Relaxed structures from a DFT study of these cases:
- H2 adsorbed on amorphous Al2O3 with 7.2 OH per nm², carrying the product of O-H* + Mo(PhEt)2 → O-Mo(PhEt)(PhEt·H)*
- the reaction Mo(PhEt)(PhEt·H)* + H2 → Mo(PhEt·H)(H2)* + PhEt on amorphous Al2O3 with 7.2 OH per nm², carrying the product of O-H* + Mo(PhEt)2 → O-Mo(PhEt)(PhEt·H)*
- the reaction Mo(PhEt)(PhEt·H)* + H2 → MoH(PhEt)* + PhEt·H2 on amorphous Al2O3 with 7.2 OH per nm², carrying the product of O-H* + Mo(PhEt)2 → O-Mo(PhEt)(PhEt·H)*

They can include metastable forms and reference structures, such as a clean host or a free molecule. Learned potentials proposed many of the starting structures, and made any amorphous part.

A slab (Al72C16H48MoO122), relaxed in r2SCAN+rVV10 with the first 104 atoms held:
259
Lattice="14.9465 0 0 -0.4733 14.8365 0 0 0 30" pbc="T T F"
H 10.179 3.767 6
H 2.469 11.185 6
H 1.038 0.044 6.198
H 8.275 7.462 6.198
H 3.041 3.541 6.731
H 10.277 10.959 6.731
O 0.355 0.411 6.761
O 10.582 3.503 6.828
O 7.592 7.829 6.761
O 2.872 10.921 6.828
H 12.92 3.476 7.071
H 5.21 10.894 7.071
O 3.419 3.941 7.52
O 10.655 11.36 7.52
H 5.532 0.909 7.611
H 12.769 8.327 7.611
O 12.959 4.206 7.703
H 6.51 6.627 7.696
O 5.249 11.624 7.703
H 13.746 14.045 7.696
O 0.908 3.279 7.923
O 9.609 5.759 7.856
O 8.144 10.697 7.923
O 1.899 13.177 7.856
O 2.869 1.349 8.008
O 5.553 1.782 8.013
O 10.106 8.767 8.008
O 12.79 9.2 8.013
O 9.796 0.95 8.106
Al 0.861 1.464 8.097
Al 9.611 2.621 8.104
O 7.967 3.343 8.13
Al 11.228 4.802 8.081
O 2.086 8.368 8.106
Al 8.097 8.882 8.097
Al 1.901 10.039 8.104
O 0.257 10.761 8.13
Al 3.518 12.22 8.081
O 6.422 5.827 8.281
O 13.659 13.245 8.281
Al 8.092 5.105 8.485
Al 0.382 12.523 8.485
Al 4.02 2.601 8.626
O 11.853 6.381 8.639
Al 11.257 10.019 8.626
O 4.143 13.8 8.639
O 14.058 1.818 8.656
O 6.348 9.236 8.656
Al 2.06 4.405 8.78
Al 10.14 7.227 8.85
Al 9.296 11.824 8.78
Al 2.43 14.646 8.85
Al 14.329 3.702 8.858
Al 6.62 11.12 8.858
O 3.364 5.818 9.201
O 10.6 13.236 9.201
Al 6.812 2.434 9.336
O 10.482 3.667 9.326
Al 14.048 9.853 9.336
O 2.772 11.086 9.326
Al 10.332 0.011 9.432
O 1.192 0.202 9.424
Al 2.622 7.429 9.432
O 8.428 7.62 9.424
O 5.396 3.583 9.509
O 0.506 5.039 9.528
Al 5.085 5.312 9.5
O 12.633 11.001 9.509
O 7.743 12.458 9.528
Al 12.322 12.73 9.5
O 2.82 3.28 9.972
O 10.057 10.698 9.972
Al 12.64 7.015 10.114
Al 4.93 14.433 10.114
O 6.635 0.832 10.174
Al 13.199 1.684 10.16
O 8.344 5.219 10.245
O 13.872 8.251 10.174
Al 5.489 9.102 10.16
O 0.634 12.638 10.245
O 11.574 0.961 10.329
O 3.864 8.38 10.329
O 13.266 3.426 10.36
O 5.556 10.844 10.36
O 3.74 0.205 10.503
O 10.977 7.623 10.503
O 8.234 2.634 10.619
O 0.524 10.052 10.619
Al 7.493 6.852 10.739
O 1.411 7.275 10.674
Al -0.216 14.27 10.739
O 8.648 14.694 10.674
Al 9.451 3.925 10.782
Al 1.741 11.344 10.782
O 5.783 6.028 10.955
O 13.02 13.446 10.955
O 13.334 5.786 11.122
O 5.624 13.205 11.122
Al 0.322 5.853 11.183
Al 7.559 13.271 11.183
O 14.385 0.993 11.252
O 6.675 8.411 11.252
Al 7.978 1.094 11.604
Al 0.268 8.512 11.604
Al 2.667 3.561 11.641
Al 9.893 10.968 11.64
Al 12.515 4.329 11.698
Al 4.807 11.746 11.696
O 3.017 11.847 11.936
O 10.708 4.456 11.957
Al 2.942 0.417 12.092
Al 11.057 0.908 12.086
Al 10.183 7.826 12.092
Al 3.33 8.338 12.093
O 1.132 4.364 12.209
O 8.623 6.928 12.212
O 8.359 11.79 12.192
O 0.895 14.4 12.191
O 4.017 4.328 12.506
O 11.238 11.745 12.495
O 9.554 1.694 12.569
O 2.831 2.115 12.591
O 0.145 6.912 12.622
O 1.829 9.117 12.59
O 10.047 9.515 12.581
O 7.378 14.338 12.623
O 12.373 2.023 12.674
Al 5.187 5.745 12.685
O 4.658 9.439 12.678
Al 12.43 13.139 12.682
O 6.653 1.707 12.777
O 13.878 9.116 12.773
Al 13.969 1.209 12.905
Al 6.253 8.646 12.897
O 3.728 6.91 13.061
O 10.95 14.32 13.064
O 11.388 7.196 13.182
O 3.681 14.652 13.191
O 6.648 4.764 13.335
O 13.893 12.146 13.329
O 12.708 4.514 13.508
O 6.238 7.057 13.53
O 4.994 11.924 13.51
O 13.459 14.442 13.501
Al 7.825 6.282 13.711
Al 0.117 13.651 13.669
Al 5.454 0.783 13.777
Al 10.843 4.844 13.812
Al 12.676 8.203 13.787
Al 3.114 12.218 13.799
Al 6.651 3.111 13.851
Al 0.7 3.811 13.892
Al 13.927 10.504 13.895
Al 7.926 11.246 13.87
O 14.497 2.48 13.987
Al 3.66 3.388 14.034
O 6.791 9.909 13.967
Al 10.917 10.825 14.03
O 1.514 12.729 14.216
Al 9.485 2.044 14.311
O 9.116 5.155 14.349
Al 0.347 6.87 14.326
Al 1.731 9.483 14.341
Al 7.587 14.281 14.327
O 5.067 2.437 14.523
Al 12.565 2.774 14.456
O 10.805 3.156 14.538
O 12.297 9.857 14.514
Al 4.853 10.18 14.458
O 3.092 10.554 14.554
H 8.694 4.242 14.666
O 8.086 2.927 14.814
O 2.062 3.055 14.827
O 0.124 5.186 14.809
O 9.302 10.537 14.793
O 7.348 12.606 14.804
O 9.505 0.324 14.883
O 3.912 5.058 14.913
Al 3.5 6.967 14.929
O 13.63 7.194 14.923
O 8.569 7.453 14.927
O 1.801 7.725 14.886
O 11.206 12.488 14.902
Al 10.751 14.383 14.926
O 5.928 14.626 14.924
O 1.161 0.035 14.959
O 0.286 10.157 14.958
Al 13.172 5.421 15.085
Al 5.454 12.837 15.083
O 12.33 1.079 15.178
O 4.616 8.485 15.185
O 11.395 5.734 15.336
O 3.706 13.138 15.372
Al 8.787 9.048 15.644
Al 2.067 13.816 15.629
Al 1.467 1.586 15.686
O 13.112 3.782 15.941
H 3.937 5.009 15.885
Al 9.876 6.504 15.854
O 5.419 11.181 15.946
H 11.265 12.393 15.865
H 12.755 0.942 16.034
H 4.852 8.389 16.116
H 13.913 3.391 16.347
O 10.295 8.281 16.344
H 6.235 10.798 16.33
H 0.978 11.976 16.252
O 2.88 0.666 16.481
O 3.592 6.701 16.716
O 10.811 14.076 16.693
H 3.745 0.98 16.753
O 0.279 2.166 16.824
O 7.63 9.598 16.822
H 3.028 10.574 16.82
O 1.262 12.705 16.84
H 10.864 8.569 17.057
H 2.844 7.004 17.229
H 0.748 9.533 17.178
O 9.203 5.867 17.302
H 10.362 14.698 17.266
H 12.021 10.726 17.433
H 13.372 13.067 17.42
H 9.28 4.935 17.499
H 7.369 8.975 17.503
H 0.41 2.079 17.768
C 2.801 10.26 17.835
H 11.033 12.11 17.863
C 1.311 9.912 18.026
H 3.371 9.35 18.077
H 0.223 7.229 18.327
C 11.599 11.272 18.289
H 9.816 10.06 18.433
C 13.586 12.765 18.441
H 4.099 11.932 18.632
H 0.161 14.305 18.728
Mo 1.202 11.841 18.781
C 3.226 11.334 18.855
H 13.788 9.209 18.977
C 10.65 10.369 19.065
C 12.747 11.869 19.068
C -0.25 13.371 19.114
C -0.08 7.384 19.365
H 11.146 9.472 19.448
C 0.878 9.689 19.375
H 13.973 6.784 19.546
C 14.595 8.866 19.633
H 10.215 10.892 19.919
H 0.72 7.009 20.007
C 2.764 11.102 20.186
C 1.644 10.263 20.418
C 0.041 12.887 20.449
C 12.916 11.611 20.465
H 14.25 9.011 20.659
H 12.191 11.004 20.99
H 3.174 11.662 21.018
C 13.987 12.124 21.129
H 0.755 13.434 21.057
H 1.244 10.208 21.424
H 14.1 11.948 22.194

A slab (Al72C8H38MoO122), relaxed in r2SCAN+rVV10 with the first 104 atoms held:
241
Lattice="14.9465 0 0 -0.4733 14.8365 0 0 0 30" pbc="T T F"
H 10.179 3.767 6
H 2.469 11.185 6
H 1.038 0.044 6.198
H 8.275 7.462 6.198
H 3.041 3.541 6.731
H 10.277 10.959 6.731
O 0.355 0.411 6.761
O 10.582 3.503 6.828
O 7.592 7.829 6.761
O 2.872 10.921 6.828
H 12.92 3.476 7.071
H 5.21 10.894 7.071
O 3.419 3.941 7.52
O 10.655 11.36 7.52
H 5.532 0.909 7.611
H 12.769 8.327 7.611
O 12.959 4.206 7.703
H 6.51 6.627 7.696
O 5.249 11.624 7.703
H 13.746 14.045 7.696
O 0.908 3.279 7.923
O 9.609 5.759 7.856
O 8.144 10.697 7.923
O 1.899 13.177 7.856
O 2.869 1.349 8.008
O 5.553 1.782 8.013
O 10.106 8.767 8.008
O 12.79 9.2 8.013
O 9.796 0.95 8.106
Al 0.861 1.464 8.097
Al 9.611 2.621 8.104
O 7.967 3.343 8.13
Al 11.228 4.802 8.081
O 2.086 8.368 8.106
Al 8.097 8.882 8.097
Al 1.901 10.039 8.104
O 0.257 10.761 8.13
Al 3.518 12.22 8.081
O 6.422 5.827 8.281
O 13.659 13.245 8.281
Al 8.092 5.105 8.485
Al 0.382 12.523 8.485
Al 4.02 2.601 8.626
O 11.853 6.381 8.639
Al 11.257 10.019 8.626
O 4.143 13.8 8.639
O 14.058 1.818 8.656
O 6.348 9.236 8.656
Al 2.06 4.405 8.78
Al 10.14 7.227 8.85
Al 9.296 11.824 8.78
Al 2.43 14.646 8.85
Al 14.329 3.702 8.858
Al 6.62 11.12 8.858
O 3.364 5.818 9.201
O 10.6 13.236 9.201
Al 6.812 2.434 9.336
O 10.482 3.667 9.326
Al 14.048 9.853 9.336
O 2.772 11.086 9.326
Al 10.332 0.011 9.432
O 1.192 0.202 9.424
Al 2.622 7.429 9.432
O 8.428 7.62 9.424
O 5.396 3.583 9.509
O 0.506 5.039 9.528
Al 5.085 5.312 9.5
O 12.633 11.001 9.509
O 7.743 12.458 9.528
Al 12.322 12.73 9.5
O 2.82 3.28 9.972
O 10.057 10.698 9.972
Al 12.64 7.015 10.114
Al 4.93 14.433 10.114
O 6.635 0.832 10.174
Al 13.199 1.684 10.16
O 8.344 5.219 10.245
O 13.872 8.251 10.174
Al 5.489 9.102 10.16
O 0.634 12.638 10.245
O 11.574 0.961 10.329
O 3.864 8.38 10.329
O 13.266 3.426 10.36
O 5.556 10.844 10.36
O 3.74 0.205 10.503
O 10.977 7.623 10.503
O 8.234 2.634 10.619
O 0.524 10.052 10.619
Al 7.493 6.852 10.739
O 1.411 7.275 10.674
Al -0.216 14.27 10.739
O 8.648 14.694 10.674
Al 9.451 3.925 10.782
Al 1.741 11.344 10.782
O 5.783 6.028 10.955
O 13.02 13.446 10.955
O 13.334 5.786 11.122
O 5.624 13.205 11.122
Al 0.322 5.853 11.183
Al 7.559 13.271 11.183
O 14.385 0.993 11.252
O 6.675 8.411 11.252
Al 7.978 1.094 11.604
Al 0.268 8.512 11.604
Al 2.658 3.568 11.637
Al 9.905 10.97 11.64
Al 12.514 4.332 11.695
Al 4.805 11.74 11.699
O 10.71 4.454 11.952
O 3.01 11.836 11.952
Al 2.926 0.428 12.09
Al 11.061 0.907 12.086
Al 10.179 7.823 12.088
Al 3.328 8.333 12.095
O 1.121 4.384 12.185
O 8.621 6.932 12.211
O 8.369 11.789 12.19
O 0.887 14.394 12.204
O 4.015 4.331 12.491
O 11.252 11.743 12.502
O 9.558 1.69 12.569
O 2.803 2.121 12.581
O 0.141 6.92 12.625
O 1.829 9.112 12.596
O 10.06 9.515 12.578
O 7.377 14.339 12.617
O 12.379 2.013 12.683
Al 5.19 5.746 12.686
O 13.833 9.114 12.729
O 4.654 9.434 12.684
Al 12.443 13.139 12.68
O 6.644 1.703 12.773
Al 13.982 1.209 12.908
Al 6.249 8.642 12.897
O 3.731 6.905 13.056
O 10.959 14.316 13.059
O 11.372 7.169 13.181
O 6.66 4.764 13.315
O 13.904 12.145 13.346
O 3.617 14.699 13.266
O 12.71 4.516 13.507
O 6.24 7.053 13.528
O 4.998 11.902 13.507
O 13.464 14.444 13.515
Al 7.826 6.282 13.711
Al 0.12 13.652 13.704
Al 5.448 0.798 13.791
Al 6.658 3.116 13.839
Al 10.849 4.863 13.806
Al 12.663 8.194 13.766
Al 3.109 12.156 13.828
Al 0.678 3.85 13.861
Al 13.918 10.484 13.87
Al 7.933 11.235 13.864
O 14.506 2.491 13.977
Al 3.672 3.422 14.03
O 6.798 9.9 13.964
Al 10.909 10.815 14.03
Al 9.492 2.051 14.309
O 9.121 5.157 14.338
Al 0.339 6.888 14.333
O 1.547 12.778 14.265
Al 7.588 14.287 14.317
Al 1.735 9.449 14.36
O 5.073 2.457 14.52
Al 12.565 2.775 14.452
O 10.807 3.168 14.535
O 12.287 9.845 14.508
Al 4.86 10.16 14.479
O 3.092 10.522 14.59
H 8.705 4.251 14.658
O 8.087 2.923 14.805
O 2.053 3.151 14.784
O 0.101 5.202 14.804
O 9.298 10.52 14.791
O 7.365 12.607 14.791
O 9.503 0.326 14.879
O 3.996 5.067 14.896
Al 3.519 6.954 14.932
O 13.613 7.203 14.916
O 8.563 7.444 14.938
O 1.821 7.695 14.889
O 0.255 10.062 14.916
O 11.139 12.482 14.918
Al 10.742 14.383 14.91
O 5.932 14.623 14.913
O 1.17 0.082 14.988
Al 13.17 5.425 15.09
Al 5.491 12.815 15.071
O 12.313 1.074 15.18
O 4.638 8.468 15.189
O 11.396 5.734 15.346
O 3.758 13.108 15.359
Al 2.229 14.012 15.462
Al 1.498 1.679 15.639
Al 8.778 9.04 15.655
O 13.118 3.773 15.941
H 4.044 5.019 15.868
Al 9.874 6.5 15.866
O 5.444 11.17 15.942
H 11.066 12.415 15.885
H 12.562 1.001 16.11
H 4.923 8.348 16.104
O 3.074 0.875 16.181
H 6.248 10.773 16.34
H 13.926 3.404 16.353
O 10.279 8.275 16.362
H 3.904 1.248 16.482
O 3.634 6.65 16.703
O 10.781 14.105 16.699
O 7.609 9.599 16.812
H 12.809 11.414 16.843
O 0.414 2.241 16.874
H 10.953 8.598 16.96
H 14.47 10.907 16.983
H 13.07 8.952 17.101
H 2.391 12.429 17.114
O 1.753 13.158 17.083
H 10.092 14.522 17.217
O 9.187 5.835 17.292
H 2.963 7.028 17.27
H 9.294 4.907 17.495
C 13.532 11.001 17.549
H 0.26 1.689 17.646
H 7.419 9.042 17.568
H 12.445 13.506 17.785
C 13.101 9.601 17.979
H 12.124 9.624 18.471
Mo 0.428 13.47 18.516
C 13.168 13.276 18.56
H 13.805 9.157 18.684
C 13.701 11.967 18.693
H 13.54 0.424 19.444
H 1.135 14.748 19.376
C 13.507 14.276 19.52
C -0.206 11.722 19.636
H 0.304 10.769 19.659
C 0.145 12.738 20.578
C 14.374 13.959 20.578
H 0.916 12.554 21.311
H -0.256 14.745 21.25

A molecule (C8H12), relaxed in r2SCAN+rVV10:
20
C8H12
H 2.328 1.159 -1.178
C -2.014 -1.134 -1.655
C -1.727 -0.882 -0.185
C -0.387 -0.28 0.13
C -0.086 -0.049 1.544
C 0.922 0.744 1.925
C 1.769 1.428 0.893
C 1.878 0.578 -0.37
C 0.542 0.033 -0.787
H -3.008 -1.564 -1.783
H -1.974 -0.208 -2.231
H -1.291 -1.828 -2.087
H -1.815 -1.822 0.375
H -2.503 -0.231 0.237
H -0.732 -0.512 2.284
H 1.1 0.947 2.976
H 2.761 1.655 1.288
H 2.56 -0.266 -0.183
H 0.371 -0.164 -1.839
H 1.306 2.396 0.648

A slab (Al72C8H38MoO122), relaxed in r2SCAN+rVV10 with the first 104 atoms held:
241
Lattice="14.9465 0 0 -0.4733 14.8365 0 0 0 30" pbc="T T F"
H 10.179 3.767 6
H 2.469 11.185 6
H 1.038 0.044 6.198
H 8.275 7.462 6.198
H 3.041 3.541 6.731
H 10.277 10.959 6.731
O 0.355 0.411 6.761
O 10.582 3.503 6.828
O 7.592 7.829 6.761
O 2.872 10.921 6.828
H 12.92 3.476 7.071
H 5.21 10.894 7.071
O 3.419 3.941 7.52
O 10.655 11.36 7.52
H 5.532 0.909 7.611
H 12.769 8.327 7.611
O 12.959 4.206 7.703
H 6.51 6.627 7.696
O 5.249 11.624 7.703
H 13.746 14.045 7.696
O 0.908 3.279 7.923
O 9.609 5.759 7.856
O 8.144 10.697 7.923
O 1.899 13.177 7.856
O 2.869 1.349 8.008
O 5.553 1.782 8.013
O 10.106 8.767 8.008
O 12.79 9.2 8.013
O 9.796 0.95 8.106
Al 0.861 1.464 8.097
Al 9.611 2.621 8.104
O 7.967 3.343 8.13
Al 11.228 4.802 8.081
O 2.086 8.368 8.106
Al 8.097 8.882 8.097
Al 1.901 10.039 8.104
O 0.257 10.761 8.13
Al 3.518 12.22 8.081
O 6.422 5.827 8.281
O 13.659 13.245 8.281
Al 8.092 5.105 8.485
Al 0.382 12.523 8.485
Al 4.02 2.601 8.626
O 11.853 6.381 8.639
Al 11.257 10.019 8.626
O 4.143 13.8 8.639
O 14.058 1.818 8.656
O 6.348 9.236 8.656
Al 2.06 4.405 8.78
Al 10.14 7.227 8.85
Al 9.296 11.824 8.78
Al 2.43 14.646 8.85
Al 14.329 3.702 8.858
Al 6.62 11.12 8.858
O 3.364 5.818 9.201
O 10.6 13.236 9.201
Al 6.812 2.434 9.336
O 10.482 3.667 9.326
Al 14.048 9.853 9.336
O 2.772 11.086 9.326
Al 10.332 0.011 9.432
O 1.192 0.202 9.424
Al 2.622 7.429 9.432
O 8.428 7.62 9.424
O 5.396 3.583 9.509
O 0.506 5.039 9.528
Al 5.085 5.312 9.5
O 12.633 11.001 9.509
O 7.743 12.458 9.528
Al 12.322 12.73 9.5
O 2.82 3.28 9.972
O 10.057 10.698 9.972
Al 12.64 7.015 10.114
Al 4.93 14.433 10.114
O 6.635 0.832 10.174
Al 13.199 1.684 10.16
O 8.344 5.219 10.245
O 13.872 8.251 10.174
Al 5.489 9.102 10.16
O 0.634 12.638 10.245
O 11.574 0.961 10.329
O 3.864 8.38 10.329
O 13.266 3.426 10.36
O 5.556 10.844 10.36
O 3.74 0.205 10.503
O 10.977 7.623 10.503
O 8.234 2.634 10.619
O 0.524 10.052 10.619
Al 7.493 6.852 10.739
O 1.411 7.275 10.674
Al -0.216 14.27 10.739
O 8.648 14.694 10.674
Al 9.451 3.925 10.782
Al 1.741 11.344 10.782
O 5.783 6.028 10.955
O 13.02 13.446 10.955
O 13.334 5.786 11.122
O 5.624 13.205 11.122
Al 0.322 5.853 11.183
Al 7.559 13.271 11.183
O 14.385 0.993 11.252
O 6.675 8.411 11.252
Al 7.978 1.094 11.604
Al 0.268 8.512 11.604
Al 2.653 3.558 11.639
Al 9.904 10.97 11.64
Al 12.511 4.336 11.691
Al 4.802 11.743 11.703
O 10.709 4.455 11.952
O 3.004 11.83 11.96
Al 2.937 0.422 12.094
Al 11.065 0.903 12.086
Al 10.179 7.827 12.087
Al 3.331 8.338 12.098
O 1.114 4.373 12.191
O 8.625 6.93 12.205
O 8.368 11.792 12.189
O 0.902 14.38 12.185
O 4.008 4.339 12.478
O 11.247 11.749 12.501
O 9.566 1.695 12.563
O 2.796 2.121 12.609
O 0.146 6.911 12.63
O 1.826 9.106 12.597
O 10.054 9.515 12.578
O 7.378 14.339 12.616
O 12.389 2.005 12.691
Al 5.19 5.753 12.686
O 13.835 9.115 12.723
O 4.661 9.436 12.682
Al 12.451 13.137 12.687
O 6.66 1.702 12.774
Al 14 1.209 12.917
Al 6.252 8.645 12.897
O 3.734 6.91 13.061
O 10.964 14.317 13.064
O 11.375 7.172 13.177
O 3.665 14.677 13.211
O 6.671 4.769 13.293
O 13.915 12.144 13.327
O 12.706 4.516 13.505
O 6.244 7.056 13.532
O 4.998 11.895 13.511
O 13.481 14.444 13.526
Al 7.831 6.285 13.7
Al 0.145 13.653 13.686
Al 5.447 0.803 13.788
Al 6.674 3.124 13.821
Al 10.838 4.867 13.802
Al 12.661 8.206 13.76
Al 3.099 12.138 13.844
Al 0.672 3.857 13.867
Al 13.925 10.486 13.869
Al 7.932 11.243 13.863
O 14.497 2.5 14.006
Al 3.695 3.446 14.021
O 6.813 9.893 13.97
Al 10.918 10.832 14.035
Al 9.491 2.051 14.303
O 9.116 5.16 14.343
Al 0.341 6.893 14.341
O 1.531 12.751 14.302
Al 7.575 14.29 14.317
Al 12.553 2.769 14.44
Al 1.729 9.445 14.364
O 5.095 2.483 14.497
O 10.804 3.172 14.533
O 12.289 9.852 14.499
Al 4.864 10.161 14.483
O 3.097 10.498 14.583
H 8.697 4.246 14.66
O 8.094 2.935 14.803
O 2.066 3.206 14.818
O 0.087 5.2 14.822
O 9.305 10.54 14.792
O 7.36 12.611 14.791
O 1.261 0.143 14.862
O 9.491 0.33 14.87
O 4.054 5.079 14.878
Al 3.528 6.959 14.941
O 13.61 7.21 14.906
O 8.573 7.457 14.918
O 1.828 7.691 14.89
O 0.248 10.048 14.918
O 11.201 12.495 14.916
Al 10.731 14.377 14.911
O 5.922 14.626 14.921
Al 13.15 5.452 15.066
Al 5.48 12.812 15.076
O 12.302 1.075 15.195
O 4.654 8.467 15.199
O 11.385 5.742 15.34
O 3.745 13.079 15.364
Al 2.234 13.987 15.487
Al 1.707 1.644 15.572
Al 8.772 9.052 15.639
H 4.158 5.016 15.844
O 3.309 0.89 15.929
O 13.078 3.793 15.949
Al 9.864 6.511 15.861
O 5.45 11.167 15.941
H 11.198 12.406 15.884
H 5.105 8.304 16.035
H 12.482 1.021 16.142
H 13.903 3.486 16.336
H 6.25 10.77 16.345
H 4.106 1.176 16.375
O 10.264 8.285 16.372
O 3.619 6.59 16.693
H 13.633 12.446 16.742
O 10.711 14.112 16.695
O 7.585 9.578 16.795
H 10.879 8.595 17.036
H 12.294 10.412 17.037
O 0.865 1.676 17.126
O 1.531 13.686 17.146
H 9.974 14.494 17.171
O 9.179 5.849 17.291
H 3.169 7.166 17.309
H 9.241 4.913 17.472
H 1.776 12.833 17.513
H 7.475 9.072 17.601
H 14.542 11.253 17.64
H 0.948 2.403 17.745
C 13.678 11.92 17.705
C 12.399 11.098 17.882
H 11.521 11.747 17.933
H 12.336 14.237 17.971
Mo 0.287 14.689 18.523
C 13.124 14.152 18.712
H 12.435 10.516 18.806
C 13.857 12.929 18.812
H 1.398 1.095 19.481
H 13.203 1.256 19.637
C 13.814 0.365 19.658
H 0.626 11.935 19.718
C 0.014 12.829 19.694
C 14.808 0.19 20.632
C 0.282 13.911 20.583
H 0.09 1.007 21.306
H 1.109 13.851 21.274
